DFT results

HSE06 gives KVO2(SeO4)·H2O (P21/c) a calculated energy gap of 4.5 eV. r2SCAN gives cesium potassium magnesium hydride (CsK2Mg3H9) (R-3m) an E above hull of 34 meV atom⁻¹, a cohesion energy of 2.22 eV/atom and a density ρ of 2.15 g/cm3.